NbTaZr$_4$HfN$_7$ (Cm) by PET-MAD-S 1.6 (machine-learned potential) → formation energy -1.71 eV per atom
ordered Sc$_{0.25}$Al$_{0.75}$N (Pm$\bar{3}$m) by MACE-MPA-0 (machine-learned potential) → formation energy -1.27 eV per atom
Pt$_2$Ti$_2$GeSi (R3m) by AM05 (remark: doubtful: it includes the strain energy of another functional's geometry) → formation energy -0.89 eV per atom
NbRuO$_4$ (Cmmm) by DFT-PBEsol → formation energy -1.89 eV per atom